DFT results

| Compound | Symmetry | Functional | Result |
|---|---|---|---|
| Mg₈Ga₂Ge | C2/m | r²SCAN | formation energy per atom -0.1 eV/atom |
| Cs₂PdSeS | Imm2 | r2SCAN + SOC | hole-band spin splitting 0.00 meV; VB spin-splitting coefficient α 0.06 eV Å; conduction band spin-splitting energy 46 meV |
| Cs2VSeS2 | C2/m | r2SCAN+rVV10 shifted to the HSE06 gap | index of refraction for b-polarized light (589 nm) 2.03; refractive index n at 3° from [100] (λ = 589 nm) 2.29; refractive index (589 nm, nearly ⊥ ab plane) 2.50 |
| BaPa(PO4)2 | C2/c | r²SCAN | ⟨q_Bader⟩(Ba) 1.73 e; ⟨q_Bader⟩(Pa) 2.82 e; ⟨q_Bader⟩(P) 3.87 e; ⟨q_Bader⟩(O) -1.54 e |
| ordered Cs₀.₈Rb₀.₂Br | I4/mmm | HSE | computed direct gap Eg^dir 5.52 eV; computed fundamental gap including spin–orbit effects 5.34 eV; computed lowest direct energy gap with spin–orbit effects 5.34 eV |
| CuAu₃GaAl | P2₁/m | r²SCAN | lightness in the CIE L*a*b* color space 87; CIELAB red-green coordinate a* 1; CIELAB b* 4; CIELAB chroma 4 |
| C20H28MnNa2O26 | C2/m | r2SCAN+U+rVV10 | local magnetic moment on Mn 4.26 μB |
| Y₅CoGa₂ | Pbam | r²SCAN | mean atoms-in-molecules (AIM) basin volume for Y 18.8 Å^3; mean atoms-in-molecules (AIM) basin volume for Co 33.3 Å^3; mean atoms-in-molecules (AIM) basin volume for Ga 34.9 Å^3 |